First-principles data

Formula & Case & Functional & Remark & Result \\
\hline
α-cristobalite SiO2(101) with a single-silanol surface concentration of 4.9 × 10¹⁴ cm⁻² & reaction O-H* + BCl3 + NMe3 → O-BCl2* + NMe3·HCl (first ligand exchange), calculated in a cell of 1.63 square nanometers & transition-state theory on HSE06-D3(BJ)//r2SCAN+rVV10 with a ωB97M-V cluster correction & r2SCAN+rVV10 missed its lab check on barriers; a higher saddle may lie on the way; other bonds change too & base-10 logarithm of the forward reaction rate constant (s⁻¹) from the adsorbed complex at 100 °C 2.8; base-10 logarithm of the forward reaction rate constant (s⁻¹) from the adsorbed complex at 200 °C 5.3; base-10 logarithm of the forward reaction rate constant (s⁻¹) from the adsorbed complex at 300 °C 6.9; base-10 logarithm of the forward reaction rate constant (s⁻¹) from the adsorbed complex at 400 °C 8.0 \\
F/NH-terminated β-Si3N4(0001) (6.0 F/nm², 6.0 NH/nm²) & etch step (*N)2(*NH)SiF + HF(g) + HF(g) → (*N)(*NH)SiF2 + *NH + HF(g) (HF breaking the Si-N back bond (to *N), with a second HF as the proton's relay), computational cell spanning 1.50 nm² in the surface plane & transition-state theory on rev-vdW-DF2//r2SCAN+rVV10 & r2SCAN+rVV10 missed its lab check on barriers; the saddle may be that of another motion & log10 k (k in s⁻¹, reaction from the adsorbed state, 25 °C) -3.5; log10 k (k in s⁻¹, reaction from the adsorbed state, 250 °C) 2.9; log10 k (k in s⁻¹, reaction from the adsorbed state, 600 °C) 6.3 \\
fluorinated α-Al2O3(0001), with 10.2 F per nm² & ligand transfer F* + AlH(CH3)2 → H* + AlF(CH3)2, which hands H to a top Al atom (originally bonded to 2 O and 2 F), 1.37 nm² cell & transition-state theory on HSE06-D3(BJ)//r2SCAN+rVV10 & r2SCAN+rVV10 missed its lab check on barriers; a higher saddle may lie on the way; a lower path may exist; the products lie above the transition state; the saddle may be that of another motion; the starting site has a lower form & log10 of the surface reaction rate constant in s⁻¹ at 150 °C, from the adsorbed state 8.9; log10 of the surface reaction rate constant in s⁻¹ at 250 °C, from the adsorbed state 9.5; log10 of the surface reaction rate constant in s⁻¹ at 350 °C, from the adsorbed state 9.9 \\
Ge(001)-(2×1) with no spectator adsorbates around the reaction site & reaction SbH* → Sb* + H* (decomposition of an adsorbed fragment; the group's H moves to a surface Ge atom that is three or more bonds from its site) bridging neighbouring atoms of two dimers in one row (Ge and Ge), cell cross-section 2.56 nm² parallel to the surface & transition-state theory on rev-vdW-DF2//r2SCAN+rVV10 & r2SCAN+rVV10 missed its lab check on barriers & log k (base 10, s⁻¹), 300 °C 5.2; log k (base 10, s⁻¹), 400 °C 6.4; log k (base 10, s⁻¹), 500 °C 7.4 \\
rutile TiO2(110), clean surface & reaction MeOH → OMe* + H* (dissociative adsorption), cell cross-section 1.15 nm² parallel to the surface & transition-state theory on ωB97M-V//r2SCAN+rVV10 & r2SCAN+rVV10 missed its lab check on barriers; sensitive to the slab's thickness & log10 of the surface reaction rate constant in s⁻¹, starting from the adsorbed state, at 100 °C 10.3; log10 of the surface reaction rate constant in s⁻¹, starting from the adsorbed state, at 200 °C 10.8; log10 of the surface reaction rate constant in s⁻¹, starting from the adsorbed state, at 300 °C 11.1; log10 of the surface reaction rate constant in s⁻¹, starting from the adsorbed state, at 400 °C 11.3 \\
hydroxylated monoclinic HfO2 (-111) with terminal OH, bridging OH and H2O densities of 2.3, 2.3 and 2.3 nm⁻² respectively & reaction O-H* + GaMe3 → O-GaMe2* + CH4 (first ligand exchange), cell cross-section 1.31 nm² parallel to the surface & transition-state theory on ωB97M-V//r2SCAN+rVV10 & r2SCAN+rVV10 missed its lab check on barriers; other bonds change too & log10 of the surface reaction rate constant in s⁻¹, starting from the adsorbed state, at 100 °C 3.1; log10 of the surface reaction rate constant in s⁻¹, starting from the adsorbed state, at 200 °C 5.3; log10 of the surface reaction rate constant in s⁻¹, starting from the adsorbed state, at 300 °C 6.7; log10 of the surface reaction rate constant in s⁻¹, starting from the adsorbed state, at 400 °C 7.7 \\